Computed values

cubic intermetallic AgPb in #221 / EAM (force field) / bulk elastic modulus 67 GPa
monoclinic ordered Sc0.5In0.5N in #10 / PET-OMat-S (machine-learned potential) / bulk elastic modulus 178 GPa
trigonal B6 N5 P1 in #157 / GFN1-xTB (tight binding) / bulk elastic modulus 321 GPa
W2MoGeSi5 in Cm / DFT-PBEsol / bulk elastic modulus 221 GPa
YSc2In2N5 in Imm2 / MACE-MPA-0 (machine-learned potential) / bulk elastic modulus 162 GPa
orthorhombic titanium niobium germanide (TiNbGe4) in #22 / MACE-MPA-0 (machine-learned potential) / bulk elastic modulus 156 GPa
monoclinic platinum nickel iridium silicide (Pt6NiIrSi8) in #8 / PET-OMat-S (machine-learned potential) / bulk elastic modulus 180 GPa
monoclinic Ge3 Nb1 Si3 Ta2 in #5 / PET-OMat-S (machine-learned potential) / bulk elastic modulus 165 GPa
Nb3MoCo2 in Fmm2 / PET-OMat-S (machine-learned potential) / bulk elastic modulus 205 GPa
cubic ordered AgBr0.75Cl0.25 in #215 / DFT-r2SCAN / bulk elastic modulus 33 GPa
monoclinic C1 Ge1 Si3 in #8 / SevenNet-0 (machine-learned potential) / bulk elastic modulus 88 GPa
orthorhombic aluminum zirconium oxide (Al2ZrO5) in #63 / rigid-ion Morse (force field) / bulk elastic modulus 200 GPa
monoclinic Ge2 N4 Sn1 in #6 / PET-MAD-S 1.6 (machine-learned potential) / bulk elastic modulus 125 GPa
Lu2InSbO6 in R3 / MACE-MPA-0+D3(BJ) (machine-learned potential) / bulk elastic modulus 119 GPa
tetragonal tantalum niobium nitride (TaNbN) in #129 / PET-MAD-S 1.6 (machine-learned potential) / bulk elastic modulus 244 GPa
orthorhombic intermetallic MnW3Co2Ni2 in #42 / MACE-MPA-0 (machine-learned potential) / bulk elastic modulus 235 GPa